Computed values

According to LAK + Boltzmann transport, Si-terminated fluorite NiSi2(111) with an ordered adlayer of one H atom per primitive surface cell (as-cut spacing of 0.78 Å from the top layer to the (Ni) layer below, primitive surface cell) (remark: the same calculation in r2SCAN missed its lab check on pure metals; the layer's order was imposed; the layer has no moiré or disorder to scatter from) has a diffuse scattering fraction 1 - p (0 for specular scattering) of 0.507 and a dρ/d(1/t) per surface in the thick-film limit of 15.87 μΩ cm nm.
According to r²SCAN + Boltzmann transport, SiO2/Cu(100) interface with fcc Cu and a thin melt-quenched SiO2 layer (layer loading 38 atoms per square nanometre, mean of 2 model structures, 102 Å² cell in plane) (remark: this method missed its lab check; a learned potential made the layer) has a diffuse scattering fraction 1 - p (0 for specular scattering) of 0.503 and a dρ/d(1/t) per surface in the thick-film limit of 5.74 μΩ cm nm.
According to LAK + Boltzmann transport, CsCl-type IrAl(110) with one adsorbed Ta atom per cell (101 Å² surface cell) (remark: the same calculation in r2SCAN missed its lab check on pure metals; a wider cell would probably scatter more) has a diffuse scattering fraction 1 - p (0 for specular scattering) of 0.381, an excess resistivity × film thickness per surface, thick-film limit, mean over current directions of 18.59 μΩ cm nm, a Δρ·d per surface, thick-film limit, I ∥ [001] of 8.70 μΩ cm nm, a Δρ·d per surface, thick-film limit, I ∥ [1-10] of 28.79 μΩ cm nm, a σ_diff per defect of 9.6 Å² and an increase in ρt over the clean surface, normalized to 1 defect per nm² of 4.71 μΩ cm nm.
According to PBEsol + Boltzmann transport, CsCl-type RuAl(110) with 4.0 O atoms per nm², deposited at random and annealed (mean of 2 samples, 101 Å² surface cell) (remark: the same calculation in r2SCAN missed its lab check on pure metals) has a diffuse scattering fraction 1 - p (0 for specular scattering) of 0.755, an excess resistivity × film thickness per surface, thick-film limit, mean over current directions of 8.20 μΩ cm nm, a Δρ·d per surface, thick-film limit, I ∥ [001] of 4.24 μΩ cm nm and a Δρ·d per surface, thick-film limit, I ∥ [1-10] of 12.17 μΩ cm nm.